wolfram, migration of the Ru_W–V_W pair, path: the lowest for long-range travel
functional: DFT-r2SCAN
remark: the same calculation in PBEsol missed its lab check
lowest principal value of the saddle's elastic dipole less the ground state's orientation average (positive if it expands the crystal): -4.5 eV
middle principal value of the saddle's elastic dipole less the ground state's orientation average (positive if it expands the crystal): 3.6 eV
highest principal value of the saddle's elastic dipole less the ground state's orientation average (positive if it expands the crystal): 3.8 eV

substrate-free Hf₀.₅Zr₀.₅O₂ film with a thickness of 2 cation layers, cut parallel to the (001) plane of the polar Pca21 crystal, polar axis c, Hf and Zr in alternate planes, with 2 × (O replaced by 2 F) on each face per 26 Å² cell, faces named by its polarization as cut
functional: PBEsol on r2SCAN+rVV10 geometries
remark: not checked against measurements
energy of the crystal that it was cut from relative to the bulk monoclinic (P21/c) phase: 55.8 meV per cation

hexagonal carborundum (P6₃mc), Cu_i at the (0001) double Shockley stacking fault (2SSF) of type (6,2), 4H polytype, Zhdanov numbers counted towards the Si face, charge +1
functional: r2SCAN (VASP)
Bader charge of Cu (on the lowest site in or beside the fault): 0.3 e
shortest Cu-C distance (on the lowest site in or beside the fault): 1.962 Å
Bader charge of Cu (far from the fault): 0.3 e
shortest Cu-C distance (far from the fault): 1.963 Å

amorphous SiO₂ with 4.1 OH per 100 Å² of surface, reaction O-H* + Hf(NEtMe)4 → O-Hf(NEtMe)3* + HNEtMe (Hf(NEtMe)4 = tetrakis(ethylmethylamido)hafnium) at a full inhibitor layer of trimethoxy(propyl)silane (bound by Si(nPr)(OMe)3 + H* → SiC5H13O2* + CH4O; 2.8 per nm²), less one molecule per cell,, 1.45 nm² cell, gas at 10 Pa
functional: transition-state theory on ωB97M-V//r2SCAN+rVV10
remark: not checked against measurements; crowded by its periodic images; from a constrained structure, not a true saddle; one patch of a glass that a learned potential made; the slab has a lower form; with estimated vibrations
Arrhenius activation energy of the reaction from the adsorbed state (250 °C): 0.25 eV
log10 of the rate constant of the reaction from the adsorbed state in s⁻¹ (250 °C): 6.3

cubic cobalt disilicide (Fm-3m), Fe_Si defect
functional: RPBE
local magnetic moment of the Fe defect atom along the cell's: 2.10 μB

amorphous form of In₂O₃, O atom (of a hydroxyl; neighbours In at 2.14 Å (which has 5 O), In at 2.25 Å (6 O); H at 0.989 Å; 0.99 Å from the defect) at interstitial H (charge +1; as a hydroxyl; nearest metals In at 2.7 Å, In at 2.7 Å, In at 2.8 Å, In at 3.1 Å and In at 3.3 Å)
functional: r2SCAN with a full core hole
remark: such values missed their lab check; a learned potential made the glass; includes a lasting rearrangement of the glass
shift of the onset of the O K-edge absorption (relative to the same atom without the defect): 1.82 eV
shift of the centroid of the O K-edge absorption (relative to the same atom without the defect): 1.23 eV

the gas-phase ion-pair formation e⁻ + InEt2(hmds) → InEt(hmds)⁺ + C2H5⁻ + e⁻, hmds: bis(trimethylsilyl)amido
functional: PBE0-D3(BJ)//ωB97X-D3(BJ)
remark: not checked against measurements
thermochemical threshold energy at 0 K: 8.30 eV

ligand-exchange intermediate for MoCl₅(g) + AlI₃(g) → MoCl₄I(g) + AlClI₂(g), doublet, with both the old and the new bonds
functional: r2SCAN-D4//ωB97X-D3(BJ)
remark: not checked against measurements
enthalpy at 298 K relative to the separated reactants: -87.3 kJ/mol

gaseous Ti(OMe)3(OH2), name: aquatrimethoxotitanium
functional: ωB97M-V//ωB97X-D3(BJ)
remark: not checked against measurements; a ground state's spin is unsure
adiabatic electron affinity (the anion is in loosely held pieces): 0.12 eV

surface reaction SiH₂I* → SiH₂* + I* on the Ni-terminated δ-Ni₂Si(100) surface (axes b < a < c)
functional: RPBE//rev-vdW-DF2
remark: a pose with a barely broken bond is lower
activation barrier from the adsorbed reactant: 0.44 eV

Si-H cleavage by H2O(l) in SiH(SiH₃)₂-H (cluster model for Si), 4 further explicit waters, in pure water, associative path
functional: r2SCAN-D4/SMD//B3LYP-D4
remark: this method missed its lab check
Gibbs energy of the reactant complex relative to the separated reactants (25 °C): 24.1 kJ/mol
Gibbs energy of the intermediate relative to the separated reactants (adduct, 25 °C): 105.2 kJ/mol
Gibbs energy of the second transition state relative to the separated reactants (Si-H breaks and 2 H transfers, 25 °C): 104.1 kJ/mol
Gibbs energy of the product complex relative to the separated reactants (25 °C): -30.4 kJ/mol

tetragonal Re₂Al (I4/mmm), 0.2 at.% excess Re
functional: RPBE + transition-state theory with an assumed prefactor
remark: the same calculation in r2SCAN missed its lab check on diffusion in compounds; the path's top is no true saddle, so the barrier is a little low; a lower path may exist
Arrhenius activation energy at 300 °C of the net-transport (not tracer) diffusivity of Re (in the basal plane): 4.78 eV
log10 of the net-transport (not tracer) diffusivity of Re in cm²/s at 100 °C (in the basal plane): -64.1
log10 of the net-transport (not tracer) diffusivity of Re in cm²/s at 300 °C (in the basal plane): -41.6
log10 of the net-transport (not tracer) diffusivity of Re in cm²/s at 400 °C (in the basal plane): -35.3